Computed values

Task: estimate the PBEsol result for tetragonal Ta2MoAlN2 (tantalum molybdenum aluminum nitride) [P4/nmm, No. 129].
Answer: formation energy -0.76 eV per atom